Simulation summary

HCOO(ads) on Ru(0001) at a preadsorbed DMBD coverage of 1.3 nm⁻², 1.59 nm² cell, dmbd: 2,3-dimethylbutadiene; rev-vdW-DF2 (remark: this method missed its lab check on clean surfaces; the clean surface's cell may differ in width); adsorption energy difference from the bare surface (positive if weaker): -0.08 eV
CH3CH(CH3)OH(ads) on (CH3)3CN-precovered Mo(110) with a (CH3)3CN areal density of 2.9 × 10^14 cm⁻², supercell area of 1.75 nm²; r2SCAN+rVV10//rev-vdW-DF2 (remark: the same calculation in rev-vdW-DF2 missed its lab check on clean surfaces; the clean surface's cell may differ in width); adsorption energy difference from the bare surface (positive if weaker): 0.61 eV
CH3O adsorbed on Rh(211) precovered with 1.7 hfac per nm², 1.78 nm² cell, hfac: hexafluoroacetylacetonate; r2SCAN+rVV10//rev-vdW-DF2 (remark: the same calculation in rev-vdW-DF2 missed its lab check on clean surfaces; the layer has a lower arrangement that the search missed; the search may have missed a lower arrangement of the layer; the slab's lower magnetic state isn't used; the clean surface's cell may differ in width); adsorption energy difference from the bare surface (positive if weaker): 0.00 eV